Simulation summary

[HSE06//r²SCAN+rVV10] fluorinated ZrO₂(001) (monoclinic), 7.5 bridging F nm⁻², after adsorption of 1.9 HF nm⁻², reaction HF(g) → HF(surface, split or whole), 1.07 nm² cell (remark: not checked against measurements): mean reaction energy (from zero up to this coverage) = -1.34 eV, mean reaction energy (from 0.9 per nm² up to this coverage) = -1.40 eV